Simulation summary

At the RPBE ΔSCF on r2SCAN+rVV10 geometries level, a surface W atom (bonded to 10 W, and to O and C of the adsorbate; 0.1 Å above the adsorbate-free surface's top heavy atom; one of 2 alike) beside reacted CO2 (split into CO (on W) and O (on W)) on W(110) (clean surface) (coverage 0.88 per nm²) (remark: its lab check passed, but had no case like this; other products may be lower) shows a core-level W 4f7/2 binding energy (from the Fermi level, calibrated to one measured line) of 31.36 eV and a core-level W 4f7/2 binding-energy shift (relative to the substrate's own line) of -0.03 eV. According to ωB97M-V//ωB97X-D3(BJ), gaseous FeCl3 (name: iron trichloride) (remark: not checked against measurements) has a vertical ionization energy of 11.49 eV, a vertical electron affinity of 4.06 eV, an adiabatic electron affinity of 4.31 eV and an anion vertical detachment energy of 4.59 eV. At the HSE06 on r2SCAN geometries level, a Ga atom (bonded to 4 O at 1.82 to 1.88 Å) (the higher in coupling of 2 such) in amorphous InGaZnO<sub>4</sub> with a low mass density of 5.24 g cm⁻³ (defect-free, quenched sample 7) (remark: such values missed their lab check; a learned potential made the glass) shows a quadrupole coupling C_Q of ⁷¹Ga of 16.9 MHz. According to DFT-PBEsol, Al<sub>0.67</sub>Sc<sub>0.33</sub>N in the zinc blende structure with calcium occupying 2.08% of the cation sites and oxygen 2.08% of the anion sites (stress-free, one quasi-random Al31Sc16CaN47O cell) (remark: the same calculation in HSE06 missed its lab check) has a computed band gap (counting any defect levels) of 2.44 eV. At the DFT-HSE06 level, a Ge dangling bond (backed by two Ge and one O) with added H near the interface of HfO2 on Ge(001) (0.3 Å into the Ge from interface 2, the lower (001) face of Ge against HfO2) (remark: one site in one model; shallow levels aren't counted; a lower structure may be missing) shows a stable charge across the gap of Ge of 0.00 e. At the ωB97M-V/SMD//B3LYP-D4 level, the first transition state in the aqueous cleavage of the Si-N bond of Si(OH)3-NHSiH3 (a cluster model of silicon nitride) by water (helped by acetic acid) (3 further explicit waters, etchant at 1 mol/L, associative path; at this point: Si-O forms) shows a Si-N Wiberg bond order (bond to the leaving group) of 0.50, an intrinsic atomic orbital charge on the central Si of 1.87 e, an intrinsic atomic orbital charge on the leaving N of -0.96 e and a Si-O Wiberg bond order (forming bond) of 0.21. At the DFT-r2SCAN level, Al-site Mo at the (111) superlattice intrinsic stacking fault in scandium trialuminide in Pm-3m, cubic (with a shift of 1/3[-1-12]) (remark: not checked against measurements) shows a segregation energy (on the site nearest the fault plane, negative if bound) of -0.238 eV and a change in the fault energy per 1% of sites (estimated for a dilute random solution) of -13.6 mJ/m². According to DFT-r2SCAN, interstitial H next to interstitial O in HfZrO4 in Pc (polar orthorhombic phase, Hf and Zr in alternate (001) planes, charge -1, on the O site with 2 Hf at 2.04 to 2.14 Å and 1 Zr at 2.17 Å) has a Bader charge of O (one atom 0.7 Å from the defect's centre) of -1.32 e, a Bader charge of O (one atom 1.7 Å from the defect's centre) of -1.28 e, a Bader charge of Hf (one atom 1.8 Å from the defect's centre) of 2.64 e, a Bader charge of Zr (one atom 2.2 Å from the defect's centre) of 2.66 e, a Bader charge of Hf (one atom 2.7 Å from the defect's centre) of 2.63 e and a Bader charge of O (mean over 2 atoms 2.8 Å from the defect's centre, the lower in value of 2 sorts there) of -1.35 e. At the optB88-vdW//rev-vdW-DF2 level, the reaction Ru(CH2CHCHCH2)(PhEt)(g) + 2 (CH3)3CNH2(g) → Ru(s) + 9 C2H4(g) + 2 HCN(g) (PhEt: ethylbenzene) (remark: this method missed its lab check, putting depositions too far uphill) shows an electronic reaction energy of 8.80 eV, a reaction free energy with each gas at 1 bar (200 °C) of 1.62 eV, a reaction free energy with each gas at 1 bar (300 °C) of 0.30 eV and a reaction free energy with each gas at 1 bar (400 °C) of -1.01 eV. At the ωB97M-V/SMD//B3LYP-D4 level, the aqueous cleavage of the Si-C bond of Si(OH)F2-CH3 (a cluster model of a low-k organosilicate) by HF2⁻ (3 further explicit waters, etchant at 1 mol/L, associative path) (remark: this method missed its lab check; B3LYP-D4 and ωB97M-V disagree, so the saddle may be misplaced) shows a Gibbs energy barrier at 25 °C (largest rise from the reactants or any minimum reached first) of 122.2 kJ/mol, a log10 of the Eyring rate per bond in s⁻¹ (25 °C, 1 mol/L of etchant) of -8.6 and a log10 of the second-order Eyring rate constant per bond in L mol⁻¹ s⁻¹ (25 °C, dilute limit) of -8.6. At the LC-ωPBE-D3(BJ)/SMD//B3LYP-D4 with no outer waters level, the aqueous conversion of [Ni(CO3)(H2O)4] (distorted octahedral, triplet, ligand bound by 2 O) to [Ni(CO3)(H2O)5] (octahedral, triplet, ligand bound by 1 O) (balanced by liquid water; ligand, in any protonation state: carbonate) (remark: not checked against measurements) shows a standard Gibbs energy change at 25 °C of 14.6 kJ/mol. At the r2SCAN + T-matrix and Boltzmann transport level, an interstitial H atom in magnesium oxide in Fm-3m, cubic (charge -1, no free-carrier scattering, 1e20 defects/cm³) (remark: this method missed its lab check on dopants that give free carriers; the defect's scattering is probably a little low) shows a lattice thermal conductivity at 300 K (free paths limited by boundaries to 20 nm) of 16.0 W/(m K), a lattice thermal conductivity at 300 K (free paths limited by boundaries to 100 nm) of 24.5 W/(m K) and a lattice thermal conductivity at 300 K (free paths limited by boundaries to 1000 nm) of 32.6 W/(m K). According to r2SCAN+rVV10, the reaction SiH4(g) → SiH3* + H* (dissociative adsorption; SiH3 goes to the N atom and H to the Ga atom) at two bonded surface atoms (bare Ga and bare N) on adsorbate-free GaN(11-20) (1.14 nm² cell) (remark: this method missed its lab check on barriers) has an activation barrier (from the adsorbed state) of 0.45 eV, a transition-state energy (relative to the separated reactants) of -0.25 eV, a reverse barrier of 1.66 eV and an overall barrier (largest rise from any state to a later one) of 0.45 eV. According to DFT-HSE06, a Si dangling bond (backed by three O) with added F near the interface of SiO2 on Si(110) (4.3 Å into the amorphous SiO2 from interface 2) (remark: one site in one model; the site was built around H, so may be tight; a lower structure may be missing; not checked against measurements) has a binding energy (positive if bound) relative to interstitial F 5.9 Å into the amorphous SiO2 (Fermi level at the VBM of Si) of 3.76 eV, a binding energy (positive if bound) relative to interstitial F 5.9 Å into the amorphous SiO2 (Fermi level at mid-gap of Si) of 3.76 eV and a binding energy (positive if bound) relative to interstitial F 5.9 Å into the amorphous SiO2 (Fermi level at the CBM of Si) of 3.48 eV. At the HSE06 ΔSCF on r2SCAN+rVV10 geometries level, a surface Hf atom (bonded to 6 O, and to O of the adsorbate; 1.8 Å below the adsorbate-free surface's top heavy atom) beside intact adsorbed acetic acid on hydroxylated monoclinic HfO2(-111), with 2.3 terminal OH and 2.3 bridging OH per nm² (coverage 0.76 per nm²) (remark: its lab check passed, but had no case like this; its calibration, in a metal, may not carry over; at best metastable, as a reacted form is lower; less sure for a transition metal in a compound) shows a core-level Hf 4f7/2 binding energy (from the vacuum level of the adsorbate-free surface, calibrated to one measured line) of 21.52 eV. According to DD-PBE0, one N atom replacing one O atom in amorphous In-Ga oxide (In:Ga atomic ratio 1:5) (at an O site originally bonded to Ga at 1.89 Å, Ga at 1.93 Å, Ga at 2.06 Å, Ga at 2.28 Å, Fermi level at the conduction band minimum, against ½N2 and ½O2) (remark: a learned potential made the glass; not checked against measurements, and a related check on crystals missed; a single hole may be bound too weakly; one site in one model) has a formation energy (charge 0) of 5.05 eV. At the r2SCAN + Boltzmann transport with a constant mean free path level, Sc<sub>2</sub>Pt<sub>3</sub>Si<sub>2</sub> in Pbam, orthorhombic (r2SCAN structure, axes c < a < b) (remark: this method missed its lab check; the mean Hall coefficient's sign depends on the scattering that is assumed; the bands' parts of the mean Hall coefficient nearly cancel, so unequal scattering could change even its sign; so anisotropic that a polycrystal's value can lie far from the mean) shows an ordinary weak-field Hall coefficient at 295 K (negative if electron-like) (field along a) of 19.1 ×10⁻¹⁰ m³/C, an ordinary weak-field Hall coefficient at 295 K (negative if electron-like) (field along b) of -18.8 ×10⁻¹⁰ m³/C, an ordinary weak-field Hall coefficient at 295 K (negative if electron-like) (field along c) of -17.1 ×10⁻¹⁰ m³/C and an ordinary weak-field Hall coefficient at 295 K (negative if electron-like) (averaged over directions) of -5.56 ×10⁻¹⁰ m³/C. According to harmonic transition-state theory on optB88-vdW//rev-vdW-DF2, C<sub>2</sub>H<sub>5</sub>(ads) → C<sub>2</sub>H<sub>4</sub>(ads) + H(ads) on the Co(0001) surface (remark: the same calculation in rev-vdW-DF2 missed its lab check on barriers) has a log10 of the forward rate constant in s⁻¹ (200 °C) of 11.2, a log10 of the forward rate constant in s⁻¹ (300 °C) of 11.4, a log10 of the forward rate constant in s⁻¹ (400 °C) of 11.6 and a log10 of the backward rate constant in s⁻¹ (300 °C, per site at unit coverages) of 8.1. According to DFT-r2SCAN, an O atom (bonded to 3 Ga; 2.40 Å from the defect) at an O vacancy (charge +2; the missing O was bonded to 3 Ga; nearest metals Ga at 1.9 Å, Ga at 2.0 Å, Ga at 2.1 Å, Ga at 2.7 Å and Ga at 2.9 Å) in non-crystalline Ga<sub>2</sub>O<sub>3</sub> (remark: not checked against measurements; a learned potential made the glass; without the cell's charged background, about 0.2 eV higher per unit of positive charge; with the core hole its sign may differ) has an initial-state O 1s binding-energy shift (relative to its element's mean in the defect-free film) of 0.88 eV and an initial-state O 1s binding-energy shift (relative to the same atom without the defect) of 0.47 eV. According to RPBE//rev-vdW-DF2, the reaction N2* → 2 N* on Si-terminated tetragonal WSi2(112) (remark: not checked against measurements) has a reaction energy (each species adsorbed separately) of -1.14 eV. According to TASK on r2SCAN+rVV10 geometries, a SrRuO<sub>3</sub>/t-PbTiO<sub>3</sub> (P4mm)/SrRuO<sub>3</sub> (001) junction with SrO-terminated electrodes at zero bias (short circuit) (21 cation planes thick, ending in TiO2, cubic perovskite SrRuO3 strained to fit the film, abrupt single-domain model) (remark: not checked against measurements; sensitive to spin; carriers spilled into the film in r2SCAN+rVV10, so barriers and fields reflect a pinned band edge, not the interface) has an out-of-plane electric field in the film (negative if it opposes the polarization) of -4.9 MV/cm. At the r2SCAN+rVV10 level, the reaction H* → H(g) (desorption of a radical) at a surface P atom on H-capped InP(001)-2×2 (one H on each dimer, 1.39 nm² cell) (remark: not checked against measurements) shows a desorption energy of 3.32 eV. According to DFT (LDA), ZrO<sub>2</sub> in the tetragonal P42/nmc phase with 6.25% silicon substitution on the cation sublattice (clamped to the polar phase's (001) plane at 0% biaxial strain, in its own lowest orientation, one quasi-random Zr30Si2O64 cell) (remark: not checked against measurements; the tetragonal cell is distorted, and is tetragonal only on average) has a shortest edge of the pseudocubic cell of 5.004 Å, a middle edge of the pseudocubic cell of 5.006 Å and a longest edge of the pseudocubic cell of 5.237 Å. At the transition-state theory with Eckart tunneling on ωB97M-V//ωB97X-D3(BJ) level, the formation of PtH(CH<sub>3</sub>)<sub>2</sub>(OH) from Pt(CH<sub>3</sub>)<sub>2</sub> and H<sub>2</sub>O by gas-phase oxidative addition (remark: this method missed its lab check on rates; may be far slower at low pressure) shows a log10 of the reaction probability per collision (100 °C, high-pressure limit) of -14.7, a log10 of the reaction probability per collision (200 °C, high-pressure limit) of -12.4, a log10 of the reaction probability per collision (300 °C, high-pressure limit) of -10.9 and a log10 of the reaction probability per collision (400 °C, high-pressure limit) of -9.8.